DFT results

Formula & Space group & Case & Method & Remark & Result \\
\hline
rhombohedral Ti$_2$Ru$_3$Sb$_2$ & #160 & Va$_{Ti}^{0}$ center (7-fold site), supercell size: 28 atoms & r2SCAN & - & mean outward shift of the defect site's first shell of neighbours 0.020 Å; largest shift of a host atom 0.077 Å \\
Cu3Au-type TaIr$_3$ & - & Au$_{Ir}$ center, substitution level 1/24 & optB88-vdW & - & density of states within about 0.4 eV of the Fermi level 0.389 states/eV per atom \\
trigonal Sn$_3$GeS$_2$Se$_6$ & #156 & S$_{Se}^{0}$ center (site 2 of 6), 36 atoms per supercell, pure elements as reference & LDA & doubtful: it includes the strain energy of another functional's geometry & formation energy -0.29 eV \\
monoclinic SrIr$_5$Zn$_7$ & #5 & Ir$_{Zn}^{0}$ center (next to 4 Ir and 6 Zn), 26 atoms per supercell, pure elements as reference & PET-OMAD-S (machine-learned potential) & - & formation energy 1.33 eV \\